Simulation summary

Formula & System & Theory & Remark & ΔE vs. 0.625 BaTiO$_3$ (perovskite) + 0.375 BaSnO$_3$ (perovskite) [meV per formula unit] \\
\hline
perovskite-phase BaTiO$_3$ with Sn occupying 3 of the Ti sites in 8 formula units & single quasi-random supercell, zero stress & DFT-LDA & not checked against measurements & 0.3 \\